DFT results

orthorhombic In2Mo3O12 by HSE06 hybrid DFT => magnetic moment 0.00 μB per atom